Calculated properties

[HSE06] monoclinic HfO2 (P21/c), interstitial Hf, charge +3, spin 1/2, about C1 symmetry, nucleus: Hf with 7 O at 2.00 to 2.33 Å and 1 Hf at 2.56 Å, 2.56 Å from the atom with the most spin (remark: hardly checked against measurements for such a metal; the orbital term is left out, and may be large; the isotropic part lacks core polarization): isotropic ¹⁷⁷Hf hyperfine coupling a = 19.2 MHz, axial ¹⁷⁷Hf hyperfine coupling b (A∥ = a + 2b) = 14.1 MHz